DFT results

[SevenNet-0 (machine-learned potential)] CuSbOS (No. 160): average volume per atom = 18.6 Å^3/atom